DFT (PBE) run on gallia (space group R3̄), (112̄0)-oriented surface, 10.2-Å-thick slab finished: EA = 5.62 eV [experiment: Ga2O3 (C2/m): electron affinity = 4 eV (approximate)]
DFT (PBE) run on WSTe, 2D form (remark: doubtful) finished: EA = 4.44 eV
DFT (r2SCAN) run on AlCrO₂Cl₂ (space group Pmm2), 2D form, 2L (remark: doubtful) finished: EA = 4.93 eV
DFT-LDA run on KSbS₂ (space group C2/c), (001)-oriented surface, 14.6-Å-thick slab finished: EA = 3.71 eV
r²SCAN+D3(BJ)-ATM run on Ga₃PAs₂ (space group Imm2), (100)-oriented surface, 6.0-Å-thick slab finished: EA = 4.76 eV
LDA+U run on columbite titania, (001)-oriented surface, 9.8-Å-thick slab finished: EA = 4.25 eV [experiment: TiO2 (rutile, P42/mnm): electron affinity = 4 eV (single crystal, vacuum-reduced n-type, derived using Au work function 4.9 eV, Au Schottky barrier height)]
SCAN run on MoSSe (space group P3m1), 2D form, 2L finished: EA = 4.66 eV
HSE06@PBE run on quartz (silicon dioxide) (space group P3₂21), (0001)-oriented surface, 7.3-Å-thick slab finished: EA = 4.34 eV [experiment: SiO2 (amorphous): electron affinity = 0.9 eV (298 K)]
PBEsol+U run on cadmium orthostannate, slab cut parallel to the (010) plane, thickness: approx. 10 Å finished: EA = 5.26 eV
DFT-LDA run on 3C-silicon carbide, (110)-oriented surface, H-terminated 7.7 Å slab finished: EA = 3.30 eV
DFT (r2SCAN) run on K3AuGe4 (space group Pmmn), (100) surface, 9.9 Å film finished: EA = 2.87 eV
DFT (r2SCAN) run on LiCsS (space group P6₃/mmc), (112̄0)-oriented surface, 8.5-Å-thick slab finished: EA = 1.17 eV
PBE+D3(BJ) run on 4H-SnS2 (space group P63mc), sheet, 3 layers finished: EA = 5.31 eV [experiment: SnS2 (P-3m1): electron affinity = 4.16 eV (single crystal, 300 K, slight surface contamination, possible band bending, XPS and IPES)]
DFT-LDA run on ZnHgCdS₃ (space group P3m1), (112̄0)-oriented surface, 6.1-Å-thick slab finished: EA = 4.53 eV
DFT-LDA run on wurtzite CdS (space group P63mc), (11-20) surface, 4.2 Å film finished: EA = 3.85 eV [experiment: CdS (P63mc): electron affinity = 4.5 eV]
HSE06@PBE run on AlIn₂N₃ (space group Imm2), (010)-oriented surface, 5.1-Å-thick slab finished: EA = 4.24 eV